At the HISS level, one F atom replacing one O atom in a-InGaZnO4 (O site with d(O–Ga) = 1.82 Å and d(O–In) = 2.10, 2.11 Å in the defect-free cell) (remark: a learned potential made the glass; not checked against measurements; one site in one model; includes a lasting rearrangement of the glass) shows a (-1/+1) level's depth below the conduction band minimum of -0.65 eV.
According to ωB97X-D3(BJ), gaseous SiCl2(C2H4) (name: dichloro(ethylene)silicon) has a Si partial atomic charge (Hirshfeld) of 0.35 e, a Hirshfeld net atomic charge on each chlorine of -0.09 e and a Hirshfeld charge on the C2H4 ligand of -0.16 e.
At the PBEsol level, the band of the torsion of OH bonded to Ga (mixed with the skeletal bend at NH bonded to three Ga; 6 modes per cell) on GaN(10-10) passivated with one OH group on every outermost Ga and one H atom on every outermost N (1.0 nm² per periodic cell) (remark: less sure, as it couples to atoms that were held) shows a harmonic vibrational frequency (intensity-weighted average) of 500 cm-1.
At the BEEF-vdW on rev-vdW-DF2 geometries level, an ordered monolayer of the sulfonic acid C12H26O3S (R-SO3H → RSO3* + H*, R = dodecyl, H* on a surface anion) on bare (001) surface of the monoclinic polymorph of WO3 (1.84 molecules per square nanometre, with 1 in the computational cell) (remark: this kind of calculation missed its lab check; such changes were mostly too negative; protons moved, so the layer isn't quite the equation's product) shows a coating-induced vacuum level shift without band bending of -0.60 eV.
At the r2SCAN-D4/SMD//B3LYP-D4 with no outer waters level, the aqueous conversion of [Cu(C4H4NO2)(H2O)] (linear, singlet, ligand bound by 1 amide N) to [Cu(C4H4NO2)(H2O)2] (T-shaped, singlet, ligand bound by 1 amide N) (balanced by liquid water; ligand, in any protonation state: succinimidate) (remark: not checked against measurements) shows a Gibbs energy change under standard-state conditions at 25 °C of -1.4 kJ mol⁻¹.
At the r2SCAN+rVV10 level, the (0001) surface of α-Al2O3 with 2.9 HF per nm² adsorbed on the clean surface (1.37 nm² slab cell) (remark: from a provisional projection) shows an ICOHP_avg,before of retained Al–O back bonds for surface Al that ends up bonded to 1 added F of -6.94 eV and a ⟨ICOHP⟩ of intact Al–O backbonds, after modification, surface Al with 1 added F of -5.76 eV.
According to LAK + Landauer transport, the asymmetric 38.8° grain boundary (-8 -11 10)/(16 -5 -2) (Σ95) in CsCl-type NiAl (remark: the same calculation in r2SCAN missed its lab check on pure metals' clean boundaries; a form of nearly equal energy has another resistance) has a resistance–area product (RA) of 0.938 fΩ m², an average probability that an electron coming from the (-8 -11 10) grain is reflected of 50.9 %, an average probability that an electron coming from the (16 -5 -2) grain is reflected of 47.4 % and an area-normalized Landauer conductance of 0.5241 ×10¹⁵ S/m².
At the r2SCAN+rVV10 level, N_ad on free-standing ML 2H-MoTe2 (remark: the same atoms are lower as another defect; such values missed their lab check) shows a (+1/+2) level relative to the valence band maximum of -0.38 eV, a (+1/+2) level's depth below the conduction band minimum of 1.55 eV, a vacuum-referenced (+2/+1) charge transition level of -5.46 eV, a (0/+1) level relative to the valence band maximum of 0.30 eV, a (0/+1) level's depth below the conduction band minimum of 0.87 eV and a vacuum-referenced (+1/0) charge transition level of -4.78 eV.